DFT results

DFT (PBEsol) predicts that randomly distributed Ca vacancies in Al2Ca (Fd-3m, no. 227) (5.9 defects per 100 lattice sites, i.e. 18% of the Ca sublattice) has a mass per unit volume of 2.35 g/cm³ and a volume change relative to the perfect crystal with the same number of lattice sites (uncertainty at least 0.5 percentage points) of -1.8 %. DFT-LDA gives Nd-substituted GaN in the layered hexagonal phase, kept flat, with Nd at 4.17% cation-site occupancy (zero stress, one Ga46Nd2N48 special quasirandom structure (SQS)) (remark: not checked against measurements) a lattice parameter a of 3.316 Å and a unit-cell parameter c of 4.691 Å. RPBE gives Co (P63/mmc, no. 194) (constant hydrostatic P = −2 GPa, tension ∥ [2-1-10], other σij relaxed, σ and ε referenced to the state under P alone) a true stress at 10% tensile strain of 7.27 GPa. ωB97X-D3(BJ) gives gaseous GaMe(SMe) (name: (methanethiolato)(methyl)gallium) a Hirshfeld charge of the gallium atom of 0.30 e, a charge on the methyl ligand from Hirshfeld population analysis of -0.13 e, a Hirshfeld charge on the methanethiolato ligand of -0.17 e, a Hirshfeld spin population on the Ga atom of 0.69, a Hirshfeld spin on the Me ligand of 0.15 and a Hirshfeld spin population on the methanethiolato ligand of 0.16. DD-RSH-CAM gives carbon at an interstitial site in ordered In0.75Al0.25As (P-43m, no. 215) (alloy with an ordered atomic arrangement) (remark: a lower state may be missing; this method missed its lab check) a lowest stable net charge of 0.00 e. LAK on r²SCAN geometries gives a Ga atom (neighbours O at 1.84, 1.86, 1.88 and 1.91 Å; H at 1.91 Å; nearest metal Zn at 2.87 Å; 1.91 Å from the defect) at interstitial H (charge 0; as H on metal; nearest metals Ga at 1.9 Å, In at 2.4 Å, In at 2.5 Å, In at 2.6 Å and Ga at 2.9 Å) in a-InGaZnO (In:Ga:Zn = 3:2:1) (remark: a learned potential made the glass; this form is never the stable one in HSE06) a spin-up minus spin-down s-electron count in the atomic PAW sphere of -0.011 electrons, a p contribution to the atom's net spin in its projector augmented-wave (PAW) sphere of -0.010 electrons and a d spin density integrated over the atom's PAW sphere of 0.020 electrons. r²SCAN+rVV10 + SOC gives an extra H atom on the surface of free-standing puckered monolayer GeS (remark: such values missed their lab check) a (+1/−1) transition level above the valence band of 1.13 eV, a (+1/−1) transition level below the conduction band of 0.83 eV and a CTL (+1/-1) w.r.t. vacuum of -4.21 eV. r²SCAN+rVV10 gives the reaction CH3* + H* → CH4(g) (recombinative desorption) at two bonded surface atoms (Ga-CH3 and N-H) on otherwise bare GaN(10-10) surface under +3.0% biaxial strain (surface cell area 1.40 nm²) a d(C–H) at the TS (bond formed) of 1.37 Å, a R(Ga-C) in the transition-state geometry, bond broken of 2.21 Å, a R(N-H) in the transition-state geometry, bond broken of 1.46 Å and a lower-bound estimate of the transition structure's imaginary frequency of 1483 cm⁻¹. PBEsol on rescaled r²SCAN geometries gives a suspended (100)-oriented film, 3 nm in thickness, of NiAl (Pm-3m, no. 221) (21-layer slab, Al-terminated on both sides) an electronic density of states at the Fermi energy, N(EF) of 0.459 states/(eV atom). harmonic transition-state theory on RPBE//rev-vdW-DF2 predicts that the reaction TaI4* → TaI3* + I* on Si-terminated TaSi2(10-12) has a log10 k_fwd (s⁻¹) at 200 °C of 12.2, a log10 k_fwd (s⁻¹) at 300 °C of 12.2 and a log10 k_fwd (s⁻¹) at 400 °C of 12.2. ωB97M-V//ωB97X-D3(BJ) predicts that gaseous CH2FCHCH (remark: not checked against measurements) has an EA (adiabatic) of 1.25 eV. r²SCAN+rVV10 gives a single Co adatom on Cu(100) with Si in a quarter of its top layer (remark: this method missed its lab check on metal adatoms; the adatom is metastable, as it's lower once it enters or rearranges the surface; the added element's arrangement is assumed) an adsorption energy relative to the free atom (negative = bound) of -3.476 eV. ωB97M-V//ωB97X-D3(BJ) gives the gas-phase unimolecular decomposition of the MoCl4I cation to MoCl3I + Cl⁺ (remark: not checked against measurements; unsure, as CCSD(T) disagrees; a ground state's spin is unsure) an E_diss at 0 K of 5.49 eV. a collision-limit estimate on ωB97M-V//PBE0-D3(BJ) predicts that the gas-phase reaction WF5(OMe) → WF5 + OMe (remark: not checked against measurements; unsure, as CCSD(T) disagrees) has a log10 of the upper-bound first-order rate constant (s⁻¹) in the high-pressure limit at 200 °C of -20.0, a log10 of the upper-bound first-order rate constant (s⁻¹) in the high-pressure limit at 300 °C of -13.1 and a log10 of the upper-bound first-order rate constant (s⁻¹) in the high-pressure limit at 400 °C of -8.3. r²SCAN-D4//ωB97X-D3(BJ) predicts that the gas-phase dissociative electron attachment e⁻ + HfCl3(StBu) → HfCl2(StBu) + Cl⁻ (remark: not checked against measurements) has a thermochemical threshold at 0 K of 1.73 eV. scalar-relativistic r²SCAN predicts that a two-atom system of uncharged Mn and Kr in free space (spin treatment: unrestricted, state: lowest found) has an expectation value of S² at a separation of 2 Å of 8.80, an expectation value of S² at a separation of 2.2 Å of 8.80, an expectation value of S² at a separation of 2.4 Å of 8.80, an expectation value of S² at a separation of 2.6 Å of 8.79, an expectation value of S² at a separation of 2.8 Å of 8.79 and an expectation value of S² at a separation of 3 Å of 8.78. HSE06 hybrid DFT predicts that Sb on Zr's site in ZrSiO4 (I41/amd) has a minimum Sb–O interatomic distance in charge state +1 of 2.06 Å, a Sb off-site displacement, q = +1 of 0.00 Å, a minimum Sb–O interatomic distance in charge state -1 of 2.25 Å and a Sb off-site displacement, q = -1 of 0.00 Å. scalar-relativistic r²SCAN predicts that an isolated pair of neutral Ti and Sr atoms (lowest electronic state found, relative to the separate atoms) (remark: not checked against measurements; r2SCAN's free Ti atom has a configuration that isn't the lowest in CCSD(T)) has an interaction energy at a separation of 0.9 Å of 199.9 eV, an interaction energy at a separation of 1 Å of 129.1 eV, an interaction energy at a separation of 1.1 Å of 84.75 eV, an interaction energy at a separation of 1.2 Å of 55.84 eV, an interaction energy at a separation of 1.3 Å of 37.16 eV and an interaction energy at a separation of 1.4 Å of 24.77 eV. transition-state theory on r²SCAN+rVV10 gives the reaction Ru(tmm)(CO)3 → Ru(tmm)(CO)2* + CO (Ru(tmm)(CO)3 = tricarbonyl(trimethylenemethane)ruthenium) at a full inhibitor layer of butanoic acid (bound by nPrCOOH + OH* → C4H7O2* + H2O; 3.4 per nm²) on non-crystalline SiO2 with 4.1 surface OH groups per square nanometer (in-plane cell area 1.45 nm², pressure of the gas 10 Pa) (remark: not checked against measurements; an unconfirmed saddle; one patch of a glass that a learned potential made; the slab has a lower form; with estimated vibrations) an Arrhenius activation energy referenced to the adsorbed state at 250 °C of 1.93 eV, a log10 of the prefactor of the reaction from the adsorbed state in s⁻¹ at 250 °C of 11.9, a log10 k_fwd (k_fwd in s⁻¹, adsorbed reactant) at 250 °C of -6.6, a log10 of the rate constant of the reverse reaction in s⁻¹ at 250 °C of 11.5 and a log10 of the probability of reaction per gas-surface collision at 250 °C of -18.6. PBE0-D3(BJ) gives the gas-phase reaction Ge(NEt2)4 + H2S → Ge(NEt2)3(SH) + HNEt2 an imaginary frequency of the transition state (absolute value) of 79 cm⁻¹, a S-H distance of the breaking bond at the TS of 2.111 Å, a Ge-N distance of the breaking bond at the TS of 2.337 Å, a length of the incipient N-H bond at the first-order saddle point of 1.027 Å and a length of the incipient Ge-S bond at the first-order saddle point of 2.630 Å. r²SCAN+rVV10//rev-vdW-DF2 predicts that the reaction cyclo[CH2CH2CH2CH2CH2CH2CHCH]* → cyclo[CH2CH2CH2CHCH2CH2CHCH]* + H* on Ir(111) (remark: the same calculation in rev-vdW-DF2 missed its lab check) has a forward barrier Ea,fwd, referenced to the adsorbed reactant of 0.80 eV and an ETS − E(gas-phase reactant) of -1.23 eV. r²SCAN+rVV10//rev-vdW-DF2 gives the reaction CNH2* → NH2* + C* on Ru(10-11) (remark: the same calculation in rev-vdW-DF2 missed its lab check) a forward barrier Ea,fwd, referenced to the adsorbed reactant of 1.18 eV. RPBE on r²SCAN+rVV10 geometries predicts that single In atom on defective monolayer h-BN (free-standing, 4-atom vacancy: one B and its three first neighbours) (remark: the same calculation in r2SCAN+rVV10 missed its lab check) has an Eb at the lowest-energy site, relative to the free atom (positive = bound) of 0.60 eV, a transition-state energy for penetration relative to the free atom of 2.71 eV, a ΔE at the most stable site, relative to an adatom on the defect-free sheet of -0.70 eV and an ETS for penetration vs. adatom on the pristine sheet of 2.60 eV. HSE06-D3(BJ)//r²SCAN+rVV10 gives the reaction O-H* + Mo(MeCp)(CO)2(NO) → O-Mo(CO)2(NO)* + MeCpH (Mo(MeCp)(CO)2(NO) = dicarbonyl(methylcyclopentadienyl)(nitrosyl)molybdenum) at a full inhibitor layer of (dimethylamino)trimethylsilane (bound by SiMe3(NMe2) + H* → SiC3H9* + C2H7N; 2.7 per nm²) on amorphous Al2O3 with 7.2 OH per nm² (1.11 nm² cell) (remark: not checked against measurements; one patch of a glass that a learned potential made; the slab has a lower form) a reaction energy before product desorption, relative to the separated reactants of 1.95 eV and an E(separated products) − E(separated reactants) of 1.08 eV.